Computed values

[r2SCAN] orthorhombic K2SbNbO6 (Amm2), nitrogen-on-oxygen substitution (N_O) (next to 2 Nb), 16.7% N: calculated HOMO-LUMO gap = 0.000 eV
[B3LYP] trigonal SnSSe (P-3m1), tantalum-on-tin substitution (Ta_Sn), 12.5% Ta: calculated HOMO-LUMO gap = 0.000 eV
[PBEsol] rhombohedral SnSi6C7 (R3m), phosphorus-on-carbon substitution (P_C) (site 4 of 7), 14.3% P: calculated HOMO-LUMO gap = 0.000 eV
[LDA] tetragonal GaB2P3 (I-4m2), germanium-on-phosphorus substitution (Ge_P) (next to 2 B), 1 in 15: calculated HOMO-LUMO gap = 0.000 eV
[HSE06] Hg2Zn3S2Te3 (Cm): calculated HOMO-LUMO gap = 0.118 eV
[optB88-vdW] orthorhombic Sn3Si3Ge10 (Imm2), neutral silicon on the tin site (Si_Sn) (next to 2 Ge and 2 Si), 32-atom cell: calculated HOMO-LUMO gap = 0.000 eV
[PBEsol] hexagonal InMo3Te3 (P63/m), lead-on-indium substitution (Pb_In), 1 in 4: calculated HOMO-LUMO gap = 0.000 eV
[rev-vdW-DF2] trigonal Bi3TeSe2 (P3m1), chlorine-on-selenium substitution (Cl_Se) (site 1 of 4), 8.33% Cl: calculated HOMO-LUMO gap = 0.000 eV
[LDA] 4H-germanium, neutral vacancy (Va_Ge) (site 2 of 2), 32-atom cell: calculated HOMO-LUMO gap = 0.000 eV
[HSE06] monoclinic Au2P3 (C2/m): calculated HOMO-LUMO gap = 0.089 eV
[HSE06] trigonal Zn2CdO3 (P3m1), nitrogen-on-oxygen substitution (N_O) (next to 4 Zn), 16.7% N: calculated HOMO-LUMO gap = 0.000 eV
[PBE] trigonal HgZn5Se2Te4 (P3m1), antimony-on-tellurium substitution (Sb_Te) (site 3 of 4), 25% Sb: calculated HOMO-LUMO gap = 0.000 eV
[r2SCAN] trigonal GeSi2 (P3m1), arsenic-on-silicon substitution (As_Si) (next to 4 Si), 1 in 16 (remark: doubtful: the moment doesn't fit the electron count, so bands are partly filled on this k-mesh): calculated HOMO-LUMO gap = 0.000 eV
[PBEsol] silicon-I, neutral copper interstitial (Cu_i), 32-atom cell: calculated HOMO-LUMO gap = 0.000 eV
[LDA] cubic In4P3Sb (P-43m), neutral antimony on the phosphorus site (Sb_P), 32-atom cell: calculated HOMO-LUMO gap = 0.000 eV
[HSE06] trigonal Mn2Na14O9 (P-3), neutral vacant sodium site (Va_Na) (site 3 of 3), 25-atom cell: calculated HOMO-LUMO gap = 1.401 eV, net magnetic moment of the simulation cell (spin only) = 9 μ_B, maximum spin magnetic moment on a single atom = 4.417 μ_B
[PBE] 8H-SiC (P63mc), P substituting for Si (site 3 of 4), 12.5% P: calculated HOMO-LUMO gap = 0.000 eV
[HSE06] hexagonal WSTe (P-6m2): calculated HOMO-LUMO gap = 0.000 eV
[PBE] trigonal CdMg2O3 (P-3m1), nitrogen-on-oxygen substitution (N_O) (next to 3 Cd and 3 Mg), 1 in 12: calculated HOMO-LUMO gap = 0.000 eV
[PBE] AlIn2GaAs2Sb2 (Pmm2): calculated HOMO-LUMO gap = 0.000 eV
[PBE0] InGaSeTe (P-6m2), Sn substituting for Ga, under -0.5% of biaxial strain in the (0001) plane (on the ordered crystal's own axes), 1 in 8: calculated HOMO-LUMO gap = 0.000 eV
[PBEsol] hexagonal TiSi2C3 (P63mc), nitrogen-on-carbon substitution (N_C) (next to 4 Si), 16.7% N: calculated HOMO-LUMO gap = 0.000 eV
[SCAN] trigonal SnGe2SeTe2 (P3m1), gallium-on-germanium substitution (Ga_Ge) (3-fold site), 1 in 8: calculated HOMO-LUMO gap = 0.000 eV
[PBEsol+D3(BJ)] Ba3Sr3Pb2O2 (P-4m2), Ca substituting for Sr (12-fold site), 16.7% Ca: calculated HOMO-LUMO gap = 0.000 eV